* clean p(2×2)-reconstructed Si₀.₅Ge₀.₅(100) surface with asymmetric dimers, As atom (in AsH2; bonded to 2 H, and to Si of the surface) of reacted AsH3 (split into AsH2 (on Si) and H (on Si)), at a coverage of 0.82/nm²: r²SCAN ΔSCF on r²SCAN+rVV10 geometries (remark: its lab check passed, but had no case like this; one random arrangement of the alloy; its calibration, in a metal, may not carry over; other products may be lower) As 3d5/2 BE (vs. E_vac of the adsorbate-free surface, one-point calibration to experiment) 46.26 eV